Simulation summary

crystal & space group & theory & remark & result \\
\hline
IrRhRuW & Pmmm & mBEEF & - & density of states N(E) averaged over approximately E$_{F}$ ± 0.2 eV 0.405 states/eV per atom; Fermi-surface average of v$_{F}$ 6.036 10⁵ m/s \\
AuCuGaInSe$_{3}$Te & P1 & r²SCAN & - & bulk modulus 51 GPa \\
AgBa$_{2}$NNi & P4/mmm & SevenNet-0 (machine-learned potential) & without LO-TO splitting & ω$_{max}$(Γ) 719 cm⁻¹ \\
Bi$_{4}$PdRh & P2/m & r²SCAN & - & density of states N(E) averaged over approximately E$_{F}$ ± 0.4 eV 0.298 states/eV per atom; highest Gamma-point phonon wavenumber of the calculated cell 121.6 cm⁻¹ \\